Computed values

Compound; Space group; Case; Theory; Remark; Result
cubic SiC; No. 216; Sn dopant on the Si sublattice at the C-core Lomer dislocation (pure edge), Burgers vector 1/2⟨110⟩, line along ⟨110⟩, glide plane (001), core structure: 5/7 ring, one defect per 12.3 Å of line; HSE06 on r2SCAN geometries; "the same calculation in r2SCAN missed its lab check in Si; the crystal between the cell's cores is strongly sheared"; defect–dislocation interaction energy at defect charge q = 0, with attraction counted as positive 1.96 eV
cubic GaAs; No. 216; Zn_Ga at the perfect screw dislocation, Burgers vector 1/2⟨110⟩, line along ⟨110⟩, core structure: glide set, reconstructed with a double period, one defect per 16.0 Å of line; dielectric-dependent r2SCAN hybrid on r2SCAN geometries; the same calculation in r2SCAN missed its lab check in Si; defect–dislocation interaction energy at defect charge q = -1, with attraction counted as positive 0.24 eV
cubic Si; No. 227; interstitial H at a vacancy Frank partial dislocation, Burgers vector 1/3⟨111⟩, line along ⟨110⟩, fault plane (111), core structure: 5/7 ring, with every atom fourfold, one defect per 15.4 Å of line; HSE06 on r2SCAN geometries; the same calculation in r2SCAN missed its lab check; "defect–dislocation binding energy at EF = EV + 0.17 eV, positive for attraction 0.70 eV; defect–dislocation binding energy at EF = EV + 0.92 eV, positive for attraction 1.08 eV"